We ran rev-vdW-DF2 on CH3CHI(ads) on Ru(0001) at a preadsorbed dmpd coverage of 1.3 nm⁻² (1.59 nm² cell, dmpd: 2,4-dimethylpentadienyl) and found that its net Bader charge of the adsorbate is -0.17 e, its ΔWF on adsorption is -0.15 eV and its highest harmonic wavenumber of the adsorbate is 2957 cm⁻¹.

When an O atom (bonded to 1 In and 3 Ga; 2.82 Å from the defect) at interstitial H (charge -1; as a hydroxyl; nearest metals In at 2.5 Å, In at 2.5 Å, In at 2.5 Å, Ga at 2.9 Å and Ga at 3.1 Å) in a-In-Ga-O (cation ratio In:Ga = 1:2) is calculated with r²SCAN (remark: not checked against measurements; a learned potential made the glass; metals trap two of the electrons, and in HSE06 such forms are almost never as stable as charge +1; includes a lasting rearrangement of the glass; without the cell's charged background, about 0.2 eV higher per unit of positive charge; with the core hole its sign may differ), the initial-state O 1s core-level shift (CLS) from the mean O binding energy in the defect-free film is 0.15 eV and the defect-induced initial-state shift in the O 1s binding energy of the same atom is 0.04 eV.

When Mo(C6H6)2/SiH3N(CH3)2 thermal ALD of MoSi2 on Mo/Si-terminated tetragonal MoSi2(110) (doses: 10 Pa for 2 s then 100 Pa for 10 s, with 5 s purges) is calculated with a mean-field microkinetic model on r2SCAN+rVV10//rev-vdW-DF2 (worse than guessing on published processes) (remark: this model missed its lab check; the model has no sink for the precursor's carbon, so any that stays limits growth; no growth of MoSi2, with solid SiC favoured; that may be false, as this functional puts deposition too far uphill), the net per-cycle Mo growth at 100 °C is 0.00 atoms/nm² and the net per-cycle Si growth at 100 °C is 0.00 atoms/nm².

We ran rev-vdW-DF2 on SiH3CH3* → CH3* + SiH3* on silicon-terminated C54-TiSi2(111) with 8.8 preadsorbed Br/nm² (supercell area of 1.36 nm²) (remark: this method missed its lab check on clean surfaces' barriers; the layer has a lower arrangement that the search missed; the surface itself rearranges; the search may have missed a lower arrangement of the layer; may include a further rebuilding of the surface; the layer is metastable; only an estimate, as no saddle converged; it binds differently on the clean surface) and found that its change in apparent activation energy relative to the clean surface, both measured from the gas phase is 1.49 eV.

We ran LAK on r2SCAN geometries on an O atom (bonded to 1 In, 1 Ga and 2 Zn; 3.08 Å from the defect) at an O vacancy (charge +2; the missing O was bonded to 2 In and 1 Zn; nearest metals Zn at 2.3 Å, In at 2.3 Å, In at 2.8 Å, In at 3.1 Å and In at 3.2 Å) in amorphous In-Ga-Zn oxide (In:Ga:Zn = 2:1:3) (remark: such values missed their lab check; a learned potential made the glass) and found that its ¹⁷O quadrupole coupling C_Q (eQV_zz/h) is 2.38 MHz.

When a substitutional In impurity at the vanadium site (In_V) in V2N (divanadium nitride) in No. 162 (rich limits from the elemental reference phases or the onset of spontaneous vacancy formation, neglecting secondary compound phases) is calculated with optB86b-vdW on r2SCAN geometries (remark: not checked against measurements), the defect formation energy of dissolved In, V-rich chemical potentials, bulk In reference is 4.22 eV and the defect formation energy of dissolved In, N-rich chemical potentials, bulk In reference is 2.58 eV.

We ran HSE on a substitutional Ni impurity at the Si site (Ni_Si) in 3C-silicon carbide in No. 216 (3C polytype, charge +1, spin 1/2, about C3v symmetry, nucleus: Si with 4 C at 1.87 to 1.91 Å, 3.08 Å from the atom with the most spin, mean of 6 alike) (remark: the isotropic part lacks core polarization) and found that its ²⁹Si A-tensor principal component of least magnitude is -4.50 MHz, its ²⁹Si principal hyperfine coupling constant (intermediate in magnitude) is -4.97 MHz and its largest-magnitude principal component of A(²⁹Si) is -5.65 MHz.

When the gas-phase protolysis of Ir(hfac)(CO)2 by HCl to IrCl(CO)2 + H(hfac) (Hhfac: hexafluoroacetylacetone (enol), hfac: hexafluoroacetylacetonate) is calculated with PBE0-D3(BJ)//ωB97X-D3(BJ) (remark: the same calculation in ωB97M-V missed its lab check on activation energies; the saddle lies below the separated products), the activation enthalpy at 298 K relative to the separated reactants on the singlet surface is 73.8 kJ mol⁻¹.

We ran r²SCAN on an In atom (bonded to 4 O; to 5 O without the defect; 2.31 Å from the defect) at an O vacancy with one H 2.6 Å away (charge -1; as H on metal; the missing O was bonded to 4 In; the metals nearest to the vacant site are In at 1.8 Å, In at 2.1 Å, In at 2.3 Å, In at 3.0 Å and In at 3.9 Å) in In2O3 in the amorphous phase (remark: not checked against measurements; a learned potential made the glass; it may ionize in a larger cell; metals trap two of the electrons, and in HSE06 such forms are almost never as stable as charge +1; without the cell's charged background, about 0.2 eV higher per unit of positive charge; with the core hole its sign may differ) and found that its initial-state In 1s core-level shift (CLS) from the mean In binding energy in the defect-free film is 0.24 eV and its defect-induced initial-state shift in the In 1s binding energy of the same atom is 0.37 eV.

We ran r2SCAN+rVV10 on the etch step I(g) → I (on its neighbour Si and a further Si), with the surface's Si-Si parted (the first reaction of I• near the Si-Si back bond of (*Si)2(*SiH)SiI) on (2×1) Si(100) with H on every dimer atom, one each (1.18 nm² supercell) (remark: this method missed its lab check on barriers; a barrierless path may exist; a lower path may exist; another bond may react more easily; semilocal DFT tends to lower or remove radicals' barriers; the gas has taken charge in one state, which semilocal DFT tends to put too low; the saddle may be that of another motion) and found that its activation energy E_a, referenced to the adsorbed state is 0.31 eV.

When one Fe adatom at the A step of Pt(111), the step with a square microfacet is calculated with RPBE, the relative energy of the lower-edge step site (terrace = 0) is -0.906 eV.

When randomly distributed Al vacancies in Al3Ni in No. 62 (6.2 defects per 100 lattice sites, i.e. 8% of the Al sublattice) is calculated with GGA-PBEsol (remark: the lattice partly rebuilt itself on relaxing; a cell changed shape, which a film might not allow; not fully relaxed), the root-mean-square displacement of atoms from their ideal lattice positions is 0.73 Å and the maximum principal strain across cells, referenced to the volume-matched perfect crystal, with an uncertainty of up to 2 percentage points is 12.6 %.

When the reaction Al(CH3)2Cl* → Al(CH3)Cl* + CH3* on Al/Sc-terminated Al3Sc(111) precovered with 2.5 (MeCp) per nm² (2.03 nm² cell) is calculated with harmonic transition-state theory on rev-vdW-DF2 (remark: this method missed its lab check on clean surfaces' barriers; the surface itself rearranges; the layer rearranges into a higher form than its reference, and a lower one may exist; may include a further rebuilding of the surface; any barrier to entering the layer is left out; may be too fast, as any rise to the separated fragments isn't counted), the base-10 logarithm of the reaction probability per incident gas molecule at 300 °C, if not blocked by the layer is -3.8.

When a Ti atom (in C9H21O3Ti; bonded to 3 O, and to 2 O of the surface) of the adsorbed product of the step O-H* + Ti(OiPr)4 → O-Ti(OiPr)3* + iPrOH on HfO2 (amorphous, 6.7 surface OH per nm²) (adsorption density 0.84 nm⁻²) is calculated with r2SCAN ΔSCF on r2SCAN+rVV10 geometries (remark: its lab check passed, but had no case like this; one small patch, and a learned potential made the glass; its calibration, in a metal, may not carry over; the product may have lower forms; less sure for a transition metal in a compound), the Ti 2p3/2 binding energy (referenced to the vacuum level of the adsorbate-free surface, calibrated to one measured line) is 461.73 eV.

We ran r²SCAN on missing O atom near the interface of amorphous Y2O3 with amorphous SiO2 (a-Y2O3 side, 5.3 Å from interface 1, site with 3 Y nearest neighbors) (remark: one site in one model; the glass itself may hold the carrier; the same calculation in HSE06 missed its lab check) and found that its thermodynamic transition level ε(+1/0) relative to the valence band maximum of amorphous Y2O3 is 3.41 eV.

When the reaction CH3CH(CH3)OH* → CH3CH(CH3)O* + H* on Ir(111) precovered with 2.5 Me-amd per nm² (1.61 nm² cell, Me-amd: N,N'-dimethylacetamidinate) is calculated with harmonic transition-state theory on optB88-vdW//rev-vdW-DF2 (remark: the same calculation in rev-vdW-DF2 missed its lab check on clean surfaces' barriers; may be too fast, as any rise to the separated fragments isn't counted), the log10 of the forward rate constant in s⁻¹ at 200 °C is 5.6, the log10 of the forward rate constant in s⁻¹ at 300 °C is 6.7 and the log10 of the forward rate constant in s⁻¹ at 400 °C is 7.4.